First-principles data

DFT (r2SCAN) gives RuSbAs (space group No. 14) an electron effective mass of 0.77 m_e. DFT (r2SCAN) gives Y2Au2Sn (space group No. 136) a permittivity at 633 nm (ε1) of -0.74 and a permittivity at 633 nm (ε2) of 24.